Relaxed structures from a DFT study of the reaction N-H* + AlMeCl2 → N-AlCl2* + CH4 (first ligand exchange) on β-Si3N4(0001) with 6.0 NH2 and 6.0 NH per nm²

They can include metastable forms, forms that only their symmetry keeps from distorting, and reference structures, such as a clean host or a free molecule. Many lattices were held, and may come from another functional. Learned potentials proposed many of the starting structures, and made any amorphous part.

A slab (1 Al, 2 Cl, 44 H, 69 N and 45 Si atoms), relaxed in r2SCAN+rVV10 with the first 60 atoms held:
161
Lattice="13.1581 0 0 -6.5791 11.3953 0 0 0 25" pbc="T T F"
H 10.907 0.976 6
H 6.859 1.361 6
H 1.971 1.461 6
H 4.328 4.775 6
H 0.28 5.159 6
H 8.55 5.26 6
H -2.251 8.573 6
H 6.859 8.958 6
H 1.971 9.058 6
H 4.546 1.866 6.36
H -0.657 2.727 6.36
H 9.269 3.005 6.359
H -2.033 5.664 6.36
H 5.922 6.525 6.36
H 2.689 6.803 6.359
H 4.546 9.463 6.36
H -0.657 10.323 6.36
H -3.89 10.602 6.359
N 8.772 0 7.197
Si 10.487 0.212 7.197
Si 7.731 1.379 7.197
Si 1.52 2.207 7.197
N -0.203 2.392 7.197
N 4.609 2.426 7.197
N 8.752 2.779 7.197
N 2.193 3.798 7.197
Si 3.908 4.011 7.197
Si 1.152 5.177 7.197
Si 8.099 6.006 7.197
N -1.97 6.225 7.197
N 6.376 6.191 7.197
N 2.173 6.577 7.197
N -4.386 7.597 7.197
Si -2.672 7.809 7.197
Si 7.731 8.975 7.197
Si 1.52 9.804 7.197
N -0.203 9.989 7.197
N 4.609 10.023 7.197
N -4.406 10.375 7.197
N 4.386 0 8.649
N 10.985 1.02 8.649
N 1.97 1.372 8.649
N 6.783 1.406 8.649
Si 5.059 1.591 8.649
Si -1.152 2.42 8.649
Si 9.251 3.586 8.649
N -2.193 3.799 8.649
N 4.406 4.818 8.649
N 0.203 5.205 8.649
N 8.549 5.171 8.649
Si -1.52 5.389 8.649
Si 5.427 6.218 8.649
Si 2.672 7.384 8.649
N 4.386 7.597 8.649
N -2.173 8.617 8.649
N 1.97 8.969 8.649
N 6.782 9.003 8.649
Si 5.059 9.188 8.649
Si -1.152 10.017 8.649
Si -3.908 11.183 8.649
N 8.773 -0.001 10.116
Si 10.493 0.195 10.096
Si 7.739 1.384 10.091
Si 1.504 2.209 10.109
N -0.223 2.401 10.087
N 4.613 2.41 10.097
N 8.742 2.799 10.101
N 2.193 3.798 10.128
Si 3.913 4.001 10.103
Si 1.156 5.186 10.101
Si 8.087 6.007 10.104
N -1.963 6.216 10.097
N 6.364 6.188 10.094
N 2.188 6.578 10.084
N -4.38 7.597 10.136
Si -2.661 7.804 10.101
Si 7.742 8.987 10.104
Si 1.51 9.803 10.09
N -0.214 9.994 10.097
N 4.63 10.011 10.095
N -4.393 10.391 10.104
N 10.973 1.015 11.538
N 6.784 1.388 11.541
Si -1.2 2.43 11.524
Si 2.682 7.388 11.539
N 1.987 8.964 11.513
N 1.946 1.386 11.574
Si 5.067 1.581 11.552
Si 9.206 3.599 11.577
N 4.431 4.788 11.56
N 0.204 5.216 11.55
N 8.521 5.185 11.572
Si -1.513 5.392 11.563
Si 5.428 6.202 11.562
N 4.399 7.591 11.643
N -2.162 8.62 11.552
N 6.81 9.003 11.561
Si 5.089 9.18 11.556
Si -1.117 10.008 11.587
Si -3.914 11.209 11.567
N 10.923 3.814 11.651
N -2.186 11.389 11.677
N -0.212 2.452 12.886
N 6.434 6.235 12.948
N 2.18 6.499 12.907
N 4.61 10.056 12.937
N -4.417 10.34 12.947
Si 10.507 0.224 13.006
Si 7.728 1.279 12.975
Si 1.459 2.23 13.033
N 4.571 2.44 12.953
N 8.688 2.703 12.967
Si 3.891 4.018 13.02
Si 1.142 5.148 13.012
Si 8.126 6.029 13.034
N -1.999 6.279 12.955
Si -2.671 7.847 12.995
Si 7.722 8.977 13.037
Si 1.567 9.765 12.984
N -0.126 9.993 12.972
N 2.226 11.361 13.14
N 2.194 3.787 13.151
N -4.363 7.625 13.206
H 4.166 1.798 13.634
H 9.469 2.631 13.626
H -0.568 3.068 13.614
H -2.441 5.648 13.628
H 2.933 6.455 13.595
H 6.077 6.905 13.63
H 4.128 9.43 13.594
H -3.919 10.618 13.789
N 2.267 8.921 14.316
N 6.676 1.059 14.411
N 10.901 1.14 14.416
N 4.326 4.921 14.421
N 0.166 5.058 14.424
N 8.709 5.194 14.428
N 6.741 8.902 14.448
H 5.989 1.807 14.497
H 1.945 7.972 14.45
N -2.026 8.709 14.454
H 11.874 1.365 14.584
N 1.614 1.528 14.576
H 8.406 4.239 14.557
H 5.302 5.132 14.571
H -0.514 5.77 14.634
H 6.027 9.605 14.575
Al -0.859 10.513 14.584
H 1.319 0.571 14.71
H -1.291 8.108 14.834
H 2.427 1.706 15.142
H 0.599 4.671 15.25
H -2.743 8.746 15.178
H 2.161 9.424 15.189
H 10.464 0.793 15.262
H 7.249 1.072 15.255
H 3.865 4.646 15.278
H 8.661 5.717 15.292
H 7.214 8.676 15.312
Cl 4.019 0.083 15.577
Cl 0.191 9.926 16.421

A slab (1 Al, 2 Cl, 44 H, 69 N and 45 Si atoms), relaxed in r2SCAN+rVV10 with the first 60 atoms held:
161
Lattice="13.1581 0 0 -6.5791 11.3953 0 0 0 25" pbc="T T F"
H 10.907 0.976 6
H 6.859 1.361 6
H 1.971 1.461 6
H 4.328 4.775 6
H 0.28 5.159 6
H 8.55 5.26 6
H -2.251 8.573 6
H 6.859 8.958 6
H 1.971 9.058 6
H 4.546 1.866 6.36
H -0.657 2.727 6.36
H 9.269 3.005 6.359
H -2.033 5.664 6.36
H 5.922 6.525 6.36
H 2.689 6.803 6.359
H 4.546 9.463 6.36
H -0.657 10.323 6.36
H -3.89 10.602 6.359
N 8.772 0 7.197
Si 10.487 0.212 7.197
Si 7.731 1.379 7.197
Si 1.52 2.207 7.197
N -0.203 2.392 7.197
N 4.609 2.426 7.197
N 8.752 2.779 7.197
N 2.193 3.798 7.197
Si 3.908 4.011 7.197
Si 1.152 5.177 7.197
Si 8.099 6.006 7.197
N -1.97 6.225 7.197
N 6.376 6.191 7.197
N 2.173 6.577 7.197
N -4.386 7.597 7.197
Si -2.672 7.809 7.197
Si 7.731 8.975 7.197
Si 1.52 9.804 7.197
N -0.203 9.989 7.197
N 4.609 10.023 7.197
N -4.406 10.375 7.197
N 4.386 0 8.649
N 10.985 1.02 8.649
N 1.97 1.372 8.649
N 6.783 1.406 8.649
Si 5.059 1.591 8.649
Si -1.152 2.42 8.649
Si 9.251 3.586 8.649
N -2.193 3.799 8.649
N 4.406 4.818 8.649
N 0.203 5.205 8.649
N 8.549 5.171 8.649
Si -1.52 5.389 8.649
Si 5.427 6.218 8.649
Si 2.672 7.384 8.649
N 4.386 7.597 8.649
N -2.173 8.617 8.649
N 1.97 8.969 8.649
N 6.782 9.003 8.649
Si 5.059 9.188 8.649
Si -1.152 10.017 8.649
Si -3.908 11.183 8.649
Si 10.492 0.202 10.093
Si 7.735 1.385 10.1
Si 1.504 2.209 10.096
N -0.222 2.385 10.098
N 4.622 2.419 10.099
N 8.76 2.787 10.093
N 2.193 3.795 10.11
Si 3.911 4.005 10.101
Si 1.159 5.183 10.095
Si 8.095 6.003 10.096
N -1.959 6.212 10.094
N 6.371 6.191 10.093
N 2.182 6.586 10.097
N -4.379 7.594 10.118
Si -2.662 7.796 10.098
Si 7.74 8.976 10.088
Si 1.509 9.801 10.108
N -0.22 9.992 10.096
N 4.626 10.017 10.113
N -4.405 10.386 10.099
N 2.192 11.393 10.123
N 10.957 1.03 11.546
N 1.939 1.374 11.547
Si 9.259 3.595 11.546
N 4.387 4.83 11.548
N 0.21 5.183 11.538
N 8.579 5.178 11.537
Si 5.419 6.223 11.548
N -2.172 8.605 11.55
N 6.797 8.958 11.539
Si -1.181 10.02 11.548
N 6.794 1.411 11.557
Si 5.072 1.603 11.57
Si -1.158 2.406 11.564
Si -1.497 5.382 11.55
Si 2.679 7.394 11.558
N 4.391 7.608 11.608
N 1.967 8.98 11.569
Si 5.075 9.193 11.6
Si -3.934 11.199 11.566
N 4.365 0.013 11.66
N -2.185 3.796 11.661
N 8.746 2.715 12.927
N 6.425 6.181 12.933
N -1.982 6.256 12.939
N 2.182 6.526 12.94
N -0.191 10.031 12.934
Si 10.465 0.153 12.952
Si 7.73 1.342 13.014
Si 1.546 2.215 13.008
N -0.172 2.386 12.977
N 4.585 2.486 12.958
Si 3.876 4.045 13.004
Si 1.148 5.181 12.999
Si 8.115 5.979 13.001
Si -2.664 7.819 13.012
Si 7.752 8.91 12.957
Si 1.493 9.788 13.032
N 4.688 10.064 13.012
N -4.464 10.324 12.956
N 2.175 3.81 13.096
N -4.367 7.563 13.141
N 2.197 11.368 13.144
H 4.097 1.853 13.604
H -0.453 3.145 13.607
H -2.377 5.623 13.634
H -0.509 10.74 13.596
H 9.38 2.866 13.703
H 5.893 5.741 13.703
H 2.09 7.199 13.718
H -3.733 10.32 13.669
H 6.167 7.923 14.237
N 6.758 1.256 14.428
H 11.888 1.37 14.437
N 2.24 1.453 14.385
N 4.451 4.86 14.433
N 0.167 5.099 14.419
N 8.632 5.155 14.433
N -2.286 8.734 14.419
N 6.675 8.804 14.387
N 1.751 8.86 14.448
N 11.112 0.71 14.514
H 6.038 1.944 14.587
H 8.179 4.273 14.636
H -0.489 5.851 14.582
H -1.341 9.056 14.561
H 1.839 0.573 14.687
H 3.858 5.609 14.774
Al 5.394 10.236 14.774
H 0.925 8.647 14.989
H 2.546 9.024 15.06
H 10.472 1.008 15.241
H 2.233 2.072 15.189
H 4.702 4.249 15.199
H 7.247 8.669 15.22
H 7.182 0.908 15.276
H 0.676 4.866 15.262
H 8.624 5.744 15.257
H -2.738 8.468 15.283
Cl -6.248 11.141 16.172
Cl 4.215 9.254 16.34

A slab (1 Al, 2 Cl, 44 H, 69 N and 45 Si atoms), relaxed in r2SCAN+rVV10 with the first 60 atoms held:
161
Lattice="13.1581 0 0 -6.5791 11.3953 0 0 0 25" pbc="T T F"
H 10.907 0.976 6
H 6.859 1.361 6
H 1.971 1.461 6
H 4.328 4.775 6
H 0.28 5.159 6
H 8.55 5.26 6
H -2.251 8.573 6
H 6.859 8.958 6
H 1.971 9.058 6
H 4.546 1.866 6.36
H -0.657 2.727 6.36
H 9.269 3.005 6.359
H -2.033 5.664 6.36
H 5.922 6.525 6.36
H 2.689 6.803 6.359
H 4.546 9.463 6.36
H -0.657 10.323 6.36
H -3.89 10.602 6.359
N 8.772 0 7.197
Si 10.487 0.212 7.197
Si 7.731 1.379 7.197
Si 1.52 2.207 7.197
N -0.203 2.392 7.197
N 4.609 2.426 7.197
N 8.752 2.779 7.197
N 2.193 3.798 7.197
Si 3.908 4.011 7.197
Si 1.152 5.177 7.197
Si 8.099 6.006 7.197
N -1.97 6.225 7.197
N 6.376 6.191 7.197
N 2.173 6.577 7.197
N -4.386 7.597 7.197
Si -2.672 7.809 7.197
Si 7.731 8.975 7.197
Si 1.52 9.804 7.197
N -0.203 9.989 7.197
N 4.609 10.023 7.197
N -4.406 10.375 7.197
N 4.386 0 8.649
N 10.985 1.02 8.649
N 1.97 1.372 8.649
N 6.783 1.406 8.649
Si 5.059 1.591 8.649
Si -1.152 2.42 8.649
Si 9.251 3.586 8.649
N -2.193 3.799 8.649
N 4.406 4.818 8.649
N 0.203 5.205 8.649
N 8.549 5.171 8.649
Si -1.52 5.389 8.649
Si 5.427 6.218 8.649
Si 2.672 7.384 8.649
N 4.386 7.597 8.649
N -2.173 8.617 8.649
N 1.97 8.969 8.649
N 6.782 9.003 8.649
Si 5.059 9.188 8.649
Si -1.152 10.017 8.649
Si -3.908 11.183 8.649
Si 10.492 0.201 10.093
Si 7.735 1.385 10.1
Si 1.504 2.209 10.096
N -0.222 2.386 10.098
N 4.622 2.419 10.099
N 8.759 2.787 10.093
N 2.194 3.794 10.11
Si 3.911 4.005 10.101
Si 1.16 5.183 10.095
Si 8.095 6.004 10.096
N -1.959 6.212 10.094
N 6.371 6.192 10.093
N 2.183 6.585 10.097
N -4.379 7.594 10.118
Si -2.662 7.796 10.098
Si 7.74 8.976 10.089
Si 1.508 9.801 10.109
N -0.221 9.992 10.097
N 4.627 10.017 10.113
N -4.405 10.386 10.099
N 2.192 11.393 10.123
N 10.957 1.031 11.546
N 1.939 1.373 11.547
Si 9.259 3.595 11.546
N 4.387 4.831 11.549
N 0.21 5.182 11.537
N 8.579 5.179 11.537
Si -1.497 5.382 11.55
Si 5.419 6.223 11.548
N -2.173 8.606 11.55
N 6.797 8.959 11.539
Si -1.18 10.02 11.549
N 6.794 1.411 11.557
Si 5.072 1.603 11.569
Si -1.158 2.406 11.564
Si 2.68 7.393 11.559
N 4.391 7.608 11.61
N 1.966 8.979 11.569
Si 5.075 9.194 11.6
Si -3.933 11.199 11.566
N 4.366 0.013 11.661
N -2.185 3.796 11.661
N 8.745 2.717 12.927
N 6.425 6.182 12.934
N -1.982 6.256 12.938
N 2.181 6.525 12.941
N -0.191 10.03 12.935
Si 10.465 0.154 12.951
Si 7.73 1.344 13.014
Si 1.546 2.214 13.008
N -0.172 2.385 12.977
N 4.587 2.486 12.958
Si 3.876 4.045 13.004
Si 1.148 5.179 12.999
Si 8.115 5.98 13.001
Si -2.664 7.819 13.012
Si 7.752 8.91 12.957
Si 1.494 9.789 13.032
N 4.689 10.065 13.013
N -4.463 10.324 12.956
N 2.175 3.809 13.095
N -4.366 7.563 13.141
N 2.197 11.37 13.143
H 4.1 1.853 13.604
H -0.454 3.143 13.607
H -2.367 5.623 13.636
H -0.509 10.74 13.597
H 9.374 2.875 13.706
H 5.893 5.741 13.703
H 2.081 7.2 13.718
H -3.731 10.319 13.668
H 6.171 7.925 14.243
N 6.761 1.259 14.43
H 11.884 1.373 14.444
N 2.241 1.452 14.384
N 4.447 4.863 14.432
N 0.167 5.096 14.418
N 8.63 5.155 14.434
N -2.286 8.733 14.42
N 6.678 8.808 14.388
N 1.754 8.861 14.449
N 11.109 0.711 14.515
H 6.039 1.945 14.59
H 8.171 4.277 14.638
H -0.482 5.852 14.589
H -1.34 9.054 14.562
H 1.841 0.572 14.688
H 3.855 5.613 14.77
Al 5.394 10.238 14.774
H 0.931 8.671 15.003
H 2.557 9.019 15.052
H 10.466 1.004 15.242
H 2.235 2.07 15.189
H 4.695 4.253 15.202
H 7.251 8.678 15.222
H 7.189 0.918 15.278
H 0.672 4.848 15.259
H 8.63 5.744 15.257
H -2.737 8.463 15.283
Cl -6.254 11.149 16.175
Cl 4.22 9.25 16.341

A slab (1 Al, 2 Cl, 44 H, 69 N and 45 Si atoms), relaxed in r2SCAN+rVV10 with the first 60 atoms held:
161
Lattice="13.1581 0 0 -6.5791 11.3953 0 0 0 25" pbc="T T F"
H 10.907 0.976 6
H 6.859 1.361 6
H 1.971 1.461 6
H 4.328 4.775 6
H 0.28 5.159 6
H 8.55 5.26 6
H -2.251 8.573 6
H 6.859 8.958 6
H 1.971 9.058 6
H 4.546 1.866 6.36
H -0.657 2.727 6.36
H 9.268 3.005 6.359
H -2.033 5.664 6.36
H 5.922 6.525 6.36
H 2.69 6.803 6.359
H 4.546 9.463 6.36
H -0.657 10.323 6.36
H -3.89 10.602 6.359
N 8.772 0 7.197
Si 10.487 0.212 7.197
Si 7.731 1.378 7.197
Si 1.52 2.207 7.197
N -0.203 2.392 7.197
N 4.609 2.426 7.197
N 8.752 2.779 7.197
N 2.193 3.798 7.197
Si 3.908 4.011 7.197
Si 1.152 5.177 7.197
Si 8.099 6.006 7.197
N -1.97 6.225 7.197
N 6.376 6.19 7.197
N 2.173 6.577 7.197
N -4.386 7.597 7.197
Si -2.672 7.809 7.197
Si 7.731 8.975 7.197
Si 1.52 9.804 7.197
N -0.203 9.989 7.197
N 4.609 10.023 7.197
N -4.406 10.375 7.197
N 4.386 0 8.649
N 10.985 1.02 8.649
N 1.97 1.372 8.649
N 6.782 1.406 8.649
Si 5.059 1.591 8.649
Si -1.152 2.42 8.649
Si 9.251 3.586 8.649
N -2.193 3.798 8.649
N 4.406 4.818 8.649
N 0.203 5.205 8.649
N 8.549 5.171 8.649
Si -1.52 5.39 8.649
Si 5.427 6.218 8.649
Si 2.672 7.384 8.649
N 4.386 7.597 8.649
N -2.173 8.617 8.649
N 1.97 8.969 8.649
N 6.782 9.003 8.649
Si 5.059 9.188 8.649
Si -1.152 10.017 8.649
Si -3.908 11.183 8.649
N 8.773 -0.001 10.116
Si 10.493 0.195 10.096
Si 7.738 1.384 10.092
Si 1.504 2.209 10.11
N -0.223 2.402 10.088
N 4.613 2.409 10.097
N 8.742 2.798 10.102
N 2.193 3.798 10.129
Si 3.913 4.001 10.104
Si 1.156 5.186 10.102
Si 8.087 6.007 10.105
N -1.963 6.217 10.097
N 6.363 6.188 10.094
N 2.188 6.578 10.085
N -4.38 7.597 10.137
Si -2.661 7.804 10.101
Si 7.742 8.987 10.104
Si 1.51 9.803 10.09
N -0.214 9.994 10.098
N 4.63 10.011 10.095
N -4.393 10.391 10.105
N 10.973 1.015 11.538
N 6.784 1.388 11.541
Si -1.2 2.43 11.525
Si 2.682 7.388 11.54
N 1.988 8.964 11.513
N 1.946 1.387 11.575
Si 5.067 1.581 11.553
Si 9.207 3.599 11.577
N 4.43 4.788 11.56
N 0.204 5.216 11.55
N 8.521 5.185 11.572
Si -1.513 5.392 11.563
Si 5.427 6.202 11.563
N 4.399 7.591 11.644
N -2.162 8.62 11.552
N 6.81 9.002 11.561
Si 5.089 9.18 11.556
Si -1.117 10.008 11.587
Si -3.915 11.209 11.568
N 10.923 3.814 11.652
N -2.187 11.389 11.679
N -0.213 2.452 12.886
N 6.433 6.233 12.948
N 2.179 6.5 12.908
N 4.61 10.056 12.937
N -4.419 10.34 12.948
Si 10.507 0.224 13.006
Si 7.729 1.28 12.975
Si 1.459 2.231 13.034
N 4.572 2.44 12.954
N 8.688 2.703 12.967
Si 3.891 4.018 13.02
Si 1.142 5.148 13.012
Si 8.125 6.028 13.035
N -1.999 6.279 12.956
Si -2.672 7.848 12.994
Si 7.721 8.977 13.038
Si 1.568 9.764 12.984
N -0.125 9.992 12.972
N 2.226 11.361 13.139
N 2.194 3.787 13.15
N -4.364 7.624 13.206
H 4.169 1.799 13.636
H 9.47 2.63 13.626
H -0.568 3.07 13.613
H -2.442 5.649 13.628
H 2.933 6.456 13.595
H 6.077 6.903 13.631
H 4.129 9.43 13.594
H -3.922 10.619 13.79
N 2.269 8.922 14.316
N 6.678 1.059 14.411
N 10.902 1.14 14.416
N 4.324 4.921 14.422
N 0.165 5.057 14.423
N 8.709 5.195 14.429
N 6.741 8.9 14.449
H 5.991 1.807 14.5
H 1.944 7.974 14.453
N -2.027 8.71 14.454
H 11.874 1.365 14.583
N 1.612 1.531 14.578
H 8.409 4.239 14.562
H 5.301 5.128 14.578
H -0.513 5.77 14.634
H 6.027 9.603 14.581
Al -0.86 10.511 14.583
H 1.312 0.575 14.712
H -1.294 8.109 14.835
H 2.429 1.701 15.14
H 0.599 4.669 15.249
H -2.745 8.748 15.176
H 2.165 9.427 15.188
H 10.464 0.794 15.262
H 7.251 1.071 15.256
H 3.857 4.65 15.277
H 8.666 5.72 15.293
H 7.212 8.666 15.312
Cl 4.022 0.086 15.578
Cl 0.189 9.921 16.42

A slab (1 Al, 2 Cl, 44 H, 69 N and 45 Si atoms), relaxed in r2SCAN+rVV10 with the first 60 atoms held:
161
Lattice="13.1581 0 0 -6.5791 11.3953 0 0 0 25" pbc="T T F"
H 10.907 0.976 6
H 6.859 1.361 6
H 1.971 1.461 6
H 4.328 4.775 6
H 0.28 5.159 6
H 8.55 5.26 6
H -2.251 8.573 6
H 6.859 8.958 6
H 1.971 9.058 6
H 4.546 1.866 6.36
H -0.657 2.727 6.36
H 9.269 3.005 6.359
H -2.033 5.664 6.36
H 5.922 6.525 6.36
H 2.689 6.803 6.359
H 4.546 9.463 6.36
H -0.657 10.323 6.36
H -3.89 10.602 6.359
N 8.772 0 7.197
Si 10.487 0.212 7.197
Si 7.731 1.379 7.197
Si 1.52 2.207 7.197
N -0.203 2.392 7.197
N 4.609 2.426 7.197
N 8.752 2.779 7.197
N 2.193 3.798 7.197
Si 3.908 4.011 7.197
Si 1.152 5.177 7.197
Si 8.099 6.006 7.197
N -1.97 6.225 7.197
N 6.376 6.191 7.197
N 2.173 6.577 7.197
N -4.386 7.597 7.197
Si -2.672 7.809 7.197
Si 7.731 8.975 7.197
Si 1.52 9.804 7.197
N -0.203 9.989 7.197
N 4.609 10.023 7.197
N -4.406 10.375 7.197
N 4.386 0 8.649
N 10.985 1.02 8.649
N 1.97 1.372 8.649
N 6.783 1.406 8.649
Si 5.059 1.591 8.649
Si -1.152 2.42 8.649
Si 9.251 3.586 8.649
N -2.193 3.799 8.649
N 4.406 4.818 8.649
N 0.203 5.205 8.649
N 8.549 5.171 8.649
Si -1.52 5.389 8.649
Si 5.427 6.218 8.649
Si 2.672 7.384 8.649
N 4.386 7.597 8.649
N -2.173 8.617 8.649
N 1.97 8.969 8.649
N 6.782 9.003 8.649
Si 5.059 9.188 8.649
Si -1.152 10.017 8.649
Si -3.908 11.183 8.649
Si 10.493 0.201 10.102
Si 7.738 1.39 10.103
Si 1.505 2.208 10.102
N -0.22 2.392 10.094
N 4.618 2.414 10.094
N 8.76 2.791 10.094
N 2.193 3.799 10.132
Si 3.914 3.998 10.101
Si 1.158 5.188 10.102
Si 8.086 6.006 10.102
N -1.962 6.212 10.094
N 6.361 6.19 10.093
N 2.182 6.59 10.093
N -4.385 7.597 10.132
Si -2.664 7.797 10.101
Si 7.739 8.987 10.101
Si 1.505 9.803 10.102
N -0.219 9.989 10.093
N 4.617 10.01 10.094
N -4.4 10.39 10.094
N 2.192 11.393 10.134
Si 2.672 7.4 11.549
N 4.382 0.004 11.642
N 10.992 0.999 11.557
N 1.949 1.377 11.556
N 6.796 1.422 11.557
Si 5.076 1.589 11.556
Si -1.163 2.407 11.557
Si 9.246 3.601 11.556
N -2.193 3.798 11.645
N 4.412 4.8 11.555
N 0.216 5.224 11.557
N 8.531 5.174 11.556
Si -1.506 5.385 11.556
Si 5.419 6.204 11.554
N 4.389 7.597 11.646
N -2.168 8.601 11.555
N 1.946 8.969 11.56
N 6.796 9.017 11.555
Si 5.077 9.184 11.551
Si -1.168 10.01 11.551
Si -3.915 11.201 11.556
N -0.156 2.425 12.937
N 4.566 2.451 12.94
N 8.755 2.725 12.937
N 6.424 6.22 12.936
N -2.021 6.25 12.935
N 2.199 6.51 12.937
N -0.164 10.038 12.93
N 4.557 10.049 12.931
N -4.403 10.322 12.937
Si 10.476 0.231 13.024
Si 7.721 1.367 13.024
Si 1.537 2.21 13.02
Si 3.9 4.021 13.018
Si 1.144 5.157 13.019
Si 8.118 6.006 13.02
Si -2.683 7.824 13.017
Si 7.725 8.961 13.017
Si 1.526 9.82 13.016
N 8.772 0.001 13.184
N 2.196 3.798 13.18
N -4.388 7.597 13.183
H 4.144 1.818 13.622
H 9.514 2.677 13.62
H -0.498 3.098 13.625
H -2.439 5.617 13.619
H 2.995 6.39 13.571
H 6.082 6.897 13.619
H 4.196 9.408 13.633
H -3.644 10.273 13.618
H -0.5 10.723 13.608
H 1.827 7.903 14.18
N 10.917 1.126 14.425
N 6.727 1.289 14.432
N 2.103 1.378 14.423
N 4.334 4.942 14.415
N 0.147 5.109 14.425
N 8.68 5.175 14.425
N -2.235 8.727 14.42
N 1.951 8.9 14.417
N 6.719 8.902 14.427
H -0.527 5.855 14.534
H -1.252 8.941 14.528
H 1.798 0.424 14.556
H 11.892 1.347 14.57
H 6.055 2.031 14.572
H 8.376 4.221 14.562
H 5.315 5.141 14.558
H 6.099 9.69 14.568
H 10.453 0.852 15.281
H 7.229 1.071 15.285
H 2.044 1.91 15.281
H 3.881 4.657 15.274
H 0.653 4.951 15.288
H 8.63 5.709 15.283
H -2.635 8.388 15.285
H 7.227 8.687 15.276
Al 2.066 9.171 16.135
Cl 2.295 11.05 17.029
Cl 1.98 7.537 17.43
